Compound	Space group	Theory	Heat of formation [eV per atom]
LiSr2CuO4	P4/mmm	DFT-PBEsol	-2.03